{"compound": "SrMnAl₃", "space_group": "Pm3̄m, #221", "method": "r2SCAN", "Im ε_inter at ħω = 3 eV": 15, "Im ε_inter at ħω = 5 eV": 7.3}
{"compound": "MgCuGa", "space_group": "Imma, #74", "method": "r2SCAN", "Im ε_inter at ħω = 0.5 eV": 61, "Im ε_inter at ħω = 0.75 eV": 71, "Im ε_inter at ħω = 1 eV": 60, "Im ε_inter at ħω = 1.25 eV": 51, "Im ε_inter at ħω = 1.5 eV": 45, "Im ε_inter at ħω = 2 eV": 24}